When a vacancy of Ti in anatase TiO2 (space group I41/amd) (charge -3, spin 1/2, about C2v symmetry) is calculated with r2SCAN on HSE06 geometries (remark: this charge is never the stable one), the spin population summed over all O atoms is 1.07 electrons and the spin population summed over all Ti atoms is -0.07 electrons.

When Pt in an interstitial position (Ptᵢ) in quartz (silicon(IV) oxide) (space group P3₂21) (q = +1, S = 1/2, approximately C2 symmetry) is calculated with r2SCAN on HSE06 geometries, the spin population summed over all O atoms is 0.23 electrons, the spin population summed over all Pt atoms is 0.76 electrons and the spin population summed over all Si atoms is 0.00 electrons.